DFT results

[r²SCAN] Ca2BiIrO8 (calcium bismuth iridium oxide) in #65: formation energy per atom = -1.59 eV/atom